DFT results

With PBEsol+D3(BJ), we obtain for a neutral vacancy on the Al sublattice in cubic AlAs (32-atom cell) (remark: doubtful: the moment doesn't fit the electron count, so bands are partly filled on this k-mesh) a total spin moment m$_s$ of the cell of 1.672 μB and a maximum site-projected spin moment of 0.261 μB. Calculations on the (11$\bar{2}$0) surface of rhombohedral AuInSe$_2$ (No. 160) (4.3 Å film) with GGA-PBE (remark: doubtful: it includes the strain energy of another functional's geometry) yield a γ$_{surf}$ of 0.06 J m⁻². With GGA-PBE, we obtain for the (10$\bar{1}$0) surface of trigonal TiAl (No. 164) (7.7 Å film) an electronic DOS in a window of about ±0.2 eV centered on the Fermi energy of 1.099 states/eV per atom. Calculations on a Ge-for-As substitution in tetragonal AlIn$_2$P$_2$As (No. 119) (1 in 5) with GGA-PBEsol yield a unit cell dimension a of 4.079 Å, a c-axis length of 17.65 Å, a ⟨d⟩ from the doped site to its 4 NNs of 2.576 Å and an atomic volume change ΔΩ/Ω$_0$ of 0.130 %. With r2SCAN+rVV10, we obtain for monoclinic In$_2$GaAl$_2$N$_5$ (No. 8) an average electron effective mass of 0.18 m₀. Calculations on rhombohedral CoNiTi$_2$O$_6$ (No. 146) with GGA-PBEsol (remark: not the ground state) yield a max. Γ phonon freq. (computed cell) of 649.9 1/cm, a maximum site-projected spin moment of 2.381 μB and an E$_{mix}$ (ref. NiTiO$_3$ and CoTiO$_3$, both R$\bar{3}$) of 14.26 meV per atom. With PET-OMat-S (machine-learned potential), we obtain for a neutral vacancy on the Pd sublattice in monoclinic PdNi$_3$Ge$_2$Si$_2$ (No. 6) (32-atom cell, from the pure elements) a formation enthalpy of 1.87 eV. With PBE+U, we obtain for Ba2SrHf2TiO9 (Cmmm) (remark: doubtful) a hole effective mass (harmonic mean over directions) of 1.518 m₀. With GGA-PBE, we obtain for the (110) surface of tetragonal WSi$_2$ (No. 139) (11.4 Å film) an electronic DOS in a window of about ±0.2 eV centered on the Fermi energy of 0.497 states/eV per atom. Calculations on the (11$\bar{2}$0) surface of L11 NiCu (6.3 Å film) with GGA-PBE yield a γ$_{surf}$ of 1.98 J m⁻². With GGA-PBEsol, we obtain for trigonal Nb$_2$C (No. 164) a cell volume per atom of 13.8 Å3/atom. With HSE, we obtain for a Sb substitutional in a sheet of P (under +0.8% of biaxial strain in its plane, 6.25% Sb) (remark: doubtful) an ionization potential (IP) of 5.29 eV. Calculations on the (100) surface of orthorhombic TiNbO$_4$ (No. 65) (10.0 Å film) with GGA-PBE yield a γ$_{surf}$ of 0.77 J m⁻². Calculations on a (100) surface slab of Mg$_2$Ge$_3$O$_8$ (about 10 Å thick (on the ordered crystal's own axes)) with LDA (remark: doubtful: the cell isn't fully relaxed) yield an ionization potential (IP) of 5.65 eV. With rev-vdW-DF2, we obtain for trigonal CrCl$_3$ (No. 153) a unit cell dimension a of 5.941 Å, a c-axis length of 18.49 Å, a mass density of 2.791 g cm⁻³, a mean nearest-neighbour (NN) spacing of 2.340 Å and an average layer-to-layer distance of 6.163 Å. Experimentally, it has a = 6.01, c = 17.3 Å (CrCl3 type (D0_4)). Experimentally, CrCl3 (phase not stated) has a density of 2.8 g/cm³. With GGA-PBEsol, we obtain for tetragonal K$_2$BrCl (No. 123) a mass density of 2.442 g cm⁻³, a mean nearest-neighbour (NN) spacing of 3.204 Å, a mean nearest-neighbour (NN) distance of chlorine for a coordination number of 6 of 3.205 Å and a mean nearest-neighbour (NN) distance of bromine for a coordination number of 6 of 3.205 Å. Calculations on trigonal NbWS$_2$Se$_2$ (No. 156) with LDA yield an electronic DOS in a window of about ±0.4 eV centered on the Fermi energy of 0.388 states/eV per atom. With PW91, we obtain for fcc Cu an electronic DOS in a window of about ±0.4 eV centered on the Fermi energy of 0.280 states/eV per atom. With r²SCAN, we obtain for Ti₂WNbO₈ (Pm, no. 6) an electronic DOS in a window of about ±0.4 eV centered on the Fermi energy of 0.410 states/eV per atom. With RPBE, we obtain for the (001) surface of orthorhombic PbF$_2$ (15.7 Å film) a computed lowest direct band-gap energy E$_{dir}$ of 4.571 eV. In experiments on bulk PbF2 (CaF2 type, Fm-3m), the band gap is 5.0 eV (approximate). Calculations on the (100) surface of orthorhombic InGa$_2$Al$_2$P$_5$ (No. 44) (3.9 Å film) with SCAN (remark: doubtful: it includes the strain energy of another functional's geometry) yield a γ$_{surf}$ of 0.73 J m⁻². Calculations on a neutral vacancy on the Se sublattice in cubic ZnCd$_3$Se$_4$ (No. 215) (32-atom cell, from the pure elements) with GGA-PBE yield a formation enthalpy of 2.55 eV. Calculations on a Fe-for-Ga substitution (site 3 of 4) in trigonal Ga$_4$Se$_3$S (No. 156) (under -2.4% of biaxial strain in the (0001) plane, 1 in 16) with PBE+rVV10L (remark: doubtful: the moment doesn't fit the electron count, so bands are partly filled on this k-mesh) yield a total spin moment m$_s$ of the cell of 4.494 μB and a maximum site-projected spin moment of 3.304 μB. With LDA, we obtain for In2GaAl2As5 (Cm) (remark: doubtful: it includes the strain energy of another functional's geometry) a formation enthalpy of -0.35 eV/atom. With PBE+D3(BJ), we obtain for a freestanding sheet of tetragonal SnCuO$_2$ (No. 99) (4 layers) an electronic DOS in a window of about ±0.2 eV centered on the Fermi energy of 0.329 states/eV per atom. With MS2, we obtain for the (11$\bar{2}$0) surface of rhombohedral Pb$_2$SSe (No. 166) (4.3 Å film) (remark: doubtful: it includes the strain energy of another functional's geometry) a γ$_{surf}$ of 0.26 J m⁻². Calculations on the (11$\bar{2}$0) surface of trigonal Ga$_2$AlSbAs$_2$ (No. 156) (4.1 Å film) with LDA yield an ionization potential (IP) of 5.32 eV. Calculations on the (001) surface of monoclinic RhNi$_2$Al$_3$ (No. 12) (6.2 Å film) with GGA-PBEsol yield an electronic DOS in a window of about ±0.2 eV centered on the Fermi energy of 0.459 states/eV per atom. Calculations on a freestanding sheet of rhombohedral NiBr$_2$ (No. 166) (2 layers) with LDA yield an ionization potential (IP) of 6.04 eV. Calculations on a neutral vacancy on the Pd sublattice in orthorhombic ScPdSb (No. 44) (under +0.75% of biaxial strain in the (110) plane (on the ordered crystal's own axes), 24-atom cell) with GGA-PBEsol yield a mean outward relaxation of the nearest neighbours around the defect of -0.083 Å and a greatest distance moved by any host atom of 0.133 Å. Calculations on a Br-for-Se substitution in trigonal Mo$_2$SeTe$_3$ (No. 156) (1 in 4) with r2SCAN+D3(BJ) yield a ΔE$_{sub}$ of 0.84 eV. With PBE0, we obtain for triclinic Mg$_4$SnGeSi$_2$N$_8$ (No. 1) a computed bandgap energy of 4.91 eV.